Calculated properties

| crystal | space group | system | theory | energy in LDA above the lower structure in its try's report [meV per atom] |
|---|---|---|---|---|
| NiAs-type rhodium monotelluride | - | compare: structure | LDA against the same structure | 55 |
| InBi | P4/nmm | compare: structure | LDA against the same structure | -51 |
| hexagonal barium silicide | #191 | compare: structure | LDA against the same structure | -28 |
| tetragonal uranyl sulphate | #84 | compare: structure | LDA against the same structure | 53 |